Calculated properties

compound  case  functional  remark  result
amorphous SiO₂ after drying, with exposed, strained Si and a free OH coverage of 1.4 per nm²  reaction O-H* + HfCl4 → O-HfCl3* + HCl, 1.45 nm² cell  rev-vdW-DF2//r2SCAN+rVV10  not checked against measurements; one patch of a glass that a learned potential made; the slab has a lower form  reaction energy (from the separated reactants to the adsorbed products) -0.69 eV; reaction energy (from the separated reactants to the separated products) -0.29 eV; desorption energy of the gaseous product 0.40 eV
RuH₂(PF₃)₃* dissociation to RuH(PF₃)₃* + H* at the (0001) surface of ruthenium  -  RPBE//rev-vdW-DF2  this method puts whole depositions too far uphill  reaction energy (each species adsorbed separately) -0.15 eV
Br-covered Rh(111) (1.0 Br atoms per nm² on the terrace)  etch step *RhBr2 + *Br → RhBr3(g) (the Rh is an adatom, and takes Br from the terrace), 0.99 nm² cell  rev-vdW-DF2//r2SCAN+rVV10  not checked against measurements; its electronic state is in doubt; r2SCAN+rVV10's magnetism here may be an artefact; the open-shell product is less sure  reaction energy (to the separated products) 5.64 eV; desorption energy of the gaseous product (from its lowest adsorbed form found) 5.40 eV
chlorine-terminated Si(001)-2×1 surface  reaction Ge2H6(g) + Cl* → GeH3* + GeH3Cl(g) (exchange with a surface group; the two bonds swap partners) at a surface Si atom, 2.36 nm² cell  HSE06-D3(BJ)//r2SCAN+rVV10  not checked against measurements; other bonds change too; the product isn't quite the equation's  reaction energy (from the separated reactants to the separated products) 1.33 eV; reaction energy (from the separated reactants to the adsorbed products, before desorption) 1.42 eV
the reaction SiH2Cl* → SiH2* + Cl* on Mo(110)  -  rev-vdW-DF2  not checked against measurements  reaction energy (each species adsorbed separately) -0.98 eV
the reaction SiClI3* → SiI3* + Cl* on Si-terminated tetragonal MoSi2(112)  -  optB88-vdW//rev-vdW-DF2  not checked against measurements; an adsorbate has partly split  reaction energy (each species adsorbed separately) -0.38 eV
CH₃NC(CH₃)NCH(a) → CH₃NC(CH₃)NC(a) + H(a) on RhAl(110)-Al/Rh  -  RPBE//rev-vdW-DF2  not checked against measurements  reaction energy (each species adsorbed separately) -0.27 eV
the reaction NH2CH2CH2N* → NHCH2CH2N* + H* on Al/Ni-terminated NiAl(110)  -  optB88-vdW//rev-vdW-DF2  not checked against measurements  reaction energy (each species adsorbed separately) 0.06 eV
clean (111) facet of Cu  reaction OctPO3H2 → C8H18O3P* + H* (by C-H scission; OctPO3H2 = octylphosphonic acid), 1.48 nm² cell  rev-vdW-DF2//r2SCAN+rVV10  not checked against measurements  reaction energy (from the separated reactants to the adsorbed products) -0.34 eV
H₂* + F* → HF* + H* step on the Si-terminated (112) facet of tetragonal WSi₂  -  RPBE//rev-vdW-DF2  not checked against measurements  reaction energy (each species adsorbed separately) 0.96 eV
reaction ring-C6* → chain-C6* on Al/Co-terminated CoAl(110)  chain-C6: a chain of bare carbon atoms, ring-C6: a ring of bare carbon atoms  optB88-vdW//rev-vdW-DF2  not checked against measurements  reaction energy (each species adsorbed separately) -1.83 eV
the reaction HF* → F* + H* on Si-terminated Mo5Si3(110)  -  optB88-vdW//rev-vdW-DF2  not checked against measurements  reaction energy (each species adsorbed separately) -1.52 eV